Computed values

Task: estimate the r²SCAN result for YMg$_{2}$GeN (P4/mmm).
Answer: n(N 2p) per atom summed over filled states 4.7 and mean energy of the filled nitrogen 2p states measured from the Fermi level -4.25 eV